DFT results

| Formula | Case | Theory | Remark | Quadrupole coupling C_Q of ¹⁷O [MHz] |
|---|---|---|---|---|
| InGaZnO<sub>4</sub> in a low-density amorphous state at 4.75 g/cm³ | O atom (bonded to 3 In at 2.08 to 2.17 Å), defect-free, quenched sample 5 | LAK on r2SCAN geometries | such values missed their lab check; a learned potential made the glass | 3.44 |